{"compound": "a shorted capacitor of polar (Pca21) Hf0.5Zr0.5O2 (001) between N-ended HfN(111) electrodes", "system": "8 cation planes thick, ordered alloy, rock-salt HfN strained to fit the film, abrupt single-domain model, polarization counted from cubic fluorite", "method": "PBEsol on r2SCAN+rVV10 geometries", "remark": "the same calculation in r2SCAN+rVV10 missed its lab check; the electrode is strained by up to 5.3%; an electrode reconstructed; sensitive to spin; includes any change in the interface's bonding", "Φ_n(P away from electrode) − Φ_n(P toward electrode) [eV]": 0.64}
{"compound": "Ru(0001), with a quarter layer of O in hcp hollows (2×2)", "system": "band of the rock of CH3 bonded to Pt (mixed with the bend of CH bonded to two C and Pt; 5 modes per cell) at the reacting site after the step Pt(MeCp)Me3 → Pt(MeCp)Me2* + Me*, 1.0 nm² cell", "method": "rev-vdW-DF2", "remark": "such values missed their lab check in r2SCAN+rVV10; the product may have lower forms", "intensity-weighted band center in the harmonic approximation [cm⁻¹]": 804}
{"compound": "silylation channel of the gas-phase BBr3 + SiHCl3 reaction leading to BBr2SiCl3 + HBr", "method": "transition-state theory with Eckart tunneling on CCSD(T)//ωB97X-D3(BJ)", "remark": "not checked against measurements; its basis overbinds saddles with such heavy atoms, so the barrier is probably too low", "log₁₀ of the rate coefficient in cm³ molecule⁻¹ s⁻¹ at 100 °C in the high-pressure limit": -37.4, "log₁₀ of the rate coefficient in cm³ molecule⁻¹ s⁻¹ at 200 °C in the high-pressure limit": -32.7, "log₁₀ of the rate coefficient in cm³ molecule⁻¹ s⁻¹ at 300 °C in the high-pressure limit": -29.6, "log₁₀ of the rate coefficient in cm³ molecule⁻¹ s⁻¹ at 400 °C in the high-pressure limit": -27.3}
{"compound": "gaseous Hf(OMe)4(PMe3)⁺", "system": "doublet, cation of: tetramethoxo(trimethylphosphine)hafnium", "method": "ωB97X-D3(BJ)", "charge on the Hf atom from Hirshfeld population analysis (HPA) [e]": 0.84, "Hirshfeld charge per OMe ligand [e]": -0.15, "Hirshfeld charge on the PMe3 ligand [e]": 0.78, "Hirshfeld spin population ρ_spin(Hf)": 0.04, "min. Hirshfeld spin population of one OCH3 group": 0.00, "maximum Hirshfeld spin population on a single methoxide ligand": 0.09}
{"compound": "a free-standing (111) film of 6 cation layers cut from polar orthorhombic (Pca21) ZrO2", "system": "polar axis c, with 1 × (OH⁻ added on the positive face and H⁺ added on the negative face), doped with 2 Al for Zr and 1 O vacancy per 46 Å² cell, dopants in the outermost cation layer at the polarization's positive face", "method": "r2SCAN+rVV10", "remark": "not checked against measurements; includes a lasting rearrangement of the host", "average effective coordination number of Al": 4.95, "average length of the bonds formed by aluminum [angstrom]": 1.883, "average Bader charge on the aluminum atoms [e]": 2.50, "shortest Al–Al distance [angstrom]": 2.91, "smallest separation between aluminum and a vacant oxygen site [angstrom]": 2.48, "avg. bond-vector change (far from dopants) [angstrom]": 0.01}
{"compound": "elemental silicon", "space_group": "P63/mmc", "system": "hexagonal-diamond structure, in tension along [2-1-10], other stresses relaxed", "method": "DFT-r2SCAN", "lateral strain ε_lat parallel to [0001] at 26.2% axial extension [%]": -4.2}
{"compound": "germanium", "space_group": "Fd-3m", "system": "ordered alloy with As on 1 of 16 Ge sites, neutral Ge15As supercell, space group F-43m, (111)[11-2] shear, all other stress components relaxed", "method": "DFT-r2SCAN", "ε_⊥ (normal to the slip plane) at shear strain γ = 21% [%]": 0.8, "ε_⊥ (normal to the slip plane) at shear strain γ = 24.5% [%]": 0.7, "ε_⊥ (normal to the slip plane) at shear strain γ = 28% [%]": 0.5, "ε_⊥ (normal to the slip plane) at shear strain γ = 31.5% [%]": 0.2, "ε_⊥ (normal to the slip plane) at shear strain γ = 33.2% [%]": 0.1, "ε_⊥ (normal to the slip plane) at shear strain γ = 35% [%]": -0.1}
{"compound": "amorphous-phase Al3O3N", "system": "one Kr atom", "method": "transition-state theory on PBE0-D3(BJ) on r2SCAN+rVV10 geometries", "remark": "not checked against measurements; a learned potential made the glass; uncertain by an order of magnitude or more; a real film may be far more permeable; in some cells a lower path may be missing, or what the saddle joins is unconfirmed, or the top is approximate, as no saddle converged, or the gas only turns or shifts at the saddle, or one of the path's saddles is unconfirmed, so the barrier may be too low", "median log10 gas permeability over 5 cells (mol·m⁻¹·s⁻¹·Pa⁻¹, dilute limit, 25 °C)": -121.6, "median log10 gas permeability over 5 cells (mol·m⁻¹·s⁻¹·Pa⁻¹, dilute limit, 200 °C)": -82.1, "median log10 gas permeability over 5 cells (mol·m⁻¹·s⁻¹·Pa⁻¹, dilute limit, 400 °C)": -62.0}
{"compound": "In substituting for one Mo atom at a depth of 2.5 Å in Mo(111)", "method": "r2SCAN+rVV10 on rescaled rev-vdW-DF2 geometries", "remark": "the same calculation in rev-vdW-DF2 missed its lab check on pure metals", "substitution energy of In for Mo (In referenced to gas-phase InH3 minus 3/2 H2, Mo to solid Mo) [eV]": -0.59, "impurity segregation energy, E(this site) − E(same site type 5.2 Å deep) [eV]": 0.10}
{"compound": "slab model of the monoclinic Hf0.5Zr0.5O2 (011) surface (P21/c, free-standing, 8 cation layers)", "system": "alternating Hf and Zr planes, 3 HCl adsorbed per 38 Å² cell on each surface", "method": "r2SCAN+rVV10", "remark": "not checked against measurements; some molecules are loosely bound and turn easily; sensitive to the arrangement of H", "effective coordination number (ECoN) of cation layer 1 from the higher-vacuum-level surface": 6.0, "effective coordination number (ECoN) of cation layer 2 from the higher-vacuum-level surface": 6.7, "effective coordination number (ECoN) of cation layer 3 from the higher-vacuum-level surface": 6.7, "effective coordination number (ECoN) of cation layer 4 from the higher-vacuum-level surface": 6.7, "effective coordination number (ECoN) of cation layer 5 from the higher-vacuum-level surface": 6.7, "effective coordination number (ECoN) of cation layer 6 from the higher-vacuum-level surface": 6.6}
{"compound": "tantalum disilicide", "space_group": "P6222", "system": "antimony substitutional on silicon", "method": "optB86b-vdW on r2SCAN geometries", "remark": "not checked against measurements", "dissolution energy of Sb with elemental bulk Sb and Si as reference states [eV]": 1.84}
{"compound": "amorphous In-Zn-O with In:Zn = 2:1", "system": "O atom (bonded to 2 In and 2 Zn; 3.12 Å from the defect) at an O vacancy holding one H (charge -1; as H on metal; the missing O was bonded to 3 In; nearest metals In at 1.8 Å, In at 2.0 Å, In at 3.0 Å, In at 3.5 Å and Zn at 3.5 Å)", "method": "DFT-r2SCAN", "remark": "not checked against measurements; a learned potential made the glass; it may ionize in a larger cell; metals trap two of the electrons, and in HSE06 such forms are almost never as stable as charge +1; includes a lasting rearrangement of the glass; without the cell's charged background, about 0.2 eV higher per unit of positive charge; with the core hole its sign may differ", "initial-state contribution to the O 1s binding energy shift from the average over O atoms in the defect-free film [eV]": -0.27, "initial-state O 1s core-level binding energy shift relative to the same atom in the defect-free structure [eV]": -0.39}